formula, symmetry, functional, remark, W₇Mo–W₇Ta mixing energy (P4̄m2 endmembers as reference) [meV atom⁻¹]
W₁₄TaMo, No. 121, PBE+SOC, doubtful: it includes the strain energy of another functional's geometry, -6.438